crystal & space group & system & method & remark & l = 1 component of the spin population in the atom's PAW sphere [electrons] \\
\hline
monoclinic hafnium(IV) oxide & - & nitrogen-silicon pair (N_{O}–Si_{Hf}), charge +2, spin 1/2, on the O site with 3 Hf at a mean 2.08 Å, about C1 symmetry, nucleus: O with 3 Hf at 2.04 to 2.12 Å, 2.61 Å from the atom with the most spin & DFT-HSE06 & - & 0.016 \\
alpha-quartz SiO2 & P3221 & interstitial C, charge +1, spin 1/2, about C1 symmetry, nucleus: O with 2 Si at 1.58 to 1.64 Å, 3.87 Å from the atom with the most spin & DFT-HSE06 & a lower, rearranged state exists & 0.021 \\
beta-trisilicon tetranitride & - & boron-carbon pair (B_{Si}–C_{N}), charge -1, spin 1/2, on the N site with 3 Si at a mean 1.73 Å, about Cs symmetry, nucleus: N with 1 B at 1.62 Å and 2 Si at 1.71 to 1.72 Å, 2.65 Å from the atom with the most spin, mean of 2 alike & DFT-HSE06 & - & 0.013 \\
sinoite (disilicon dinitride oxide) & - & vacancy-hydrogen pair (Vac_{N}–Hᵢ), charge +1, spin 1/2, about C1 symmetry, nucleus: N with 3 Si at 1.69 to 1.74 Å, 1.69 Å from the atom with the most spin & DFT-HSE06 & this charge is never the stable one & 0.056 \\
beta-Ga2O3 & C2/m & Ni on Ga's site, charge -1, spin 1, on the Ga site with 6 O at a mean 2.00 Å, about Cs symmetry, nucleus: O with 2 Ga at 1.80 Å and 1 Ni at 2.01 Å, 2.01 Å from the atom with the most spin & DFT-HSE06 & - & 0.022 \\
corundum (aluminum(III) oxide) & - & interstitial aluminum, charge +2, spin 1/2, about C3 symmetry, nucleus: O with 4 Al at 1.83 to 2.01 Å, 2.29 Å from the atom with the most spin, mean of 3 alike & DFT-HSE06 & this charge is never the stable one & 0.077 \\
monoclinic zirconium(IV) oxide & P2₁/c, No. 14 & iron atom occupying a zirconium lattice site, charge 0, spin 2, about C1 symmetry, nucleus: O with 3 Zr at 2.10 to 2.20 Å and 1 Fe at 2.31 Å, 2.31 Å from the atom with the most spin & DFT-HSE06 & the ground state is unsure & 0.044 \\
alpha-gallium mononitride & - & iron at an interstitial site, charge +1, spin 3/2, about C3v symmetry, nucleus: N with 4 Ga at 1.95 to 2.00 Å, 2.47 Å from the atom with the most spin, mean of 3 alike & DFT-HSE06 & - & 0.016 \\
HfZrO4 & Pc & Al on Zr's site, polar orthorhombic phase, Hf and Zr in alternate (001) planes, charge +1, spin 1, about C1 symmetry, nucleus: O with 1 Al at 1.95 Å, 1 Zr at 2.05 Å and 1 Hf at 2.19 Å, 2.4 Å from the atom with the most spin & DFT-HSE06 & a lower, rearranged state exists & 0.139 \\
indium gallium zinc oxide & P2/m, No. 10 & aluminum-nitrogen pair (Al_{Zn}–N_{O}), Ga and Zn ordered in rows, charge +1, spin 1/2, on the O site with 2 Ga and 2 Zn at a mean 2.03 Å, about Cs symmetry, nucleus: O with 1 Al at 1.84 Å and 3 In at 2.22 to 2.23 Å, 2.7 Å from the atom with the most spin & DFT-HSE06 & - & 0.030 \\
rutile (titanium(IV) oxide) & - & iron atom occupying a titanium lattice site, charge +2, spin 2, about Cs symmetry, nucleus: O with 1 Fe at 1.85 Å and 2 Ti at 1.97 to 1.99 Å, 1.85 Å from the atom with the most spin & DFT-HSE06 & - & -0.037 \\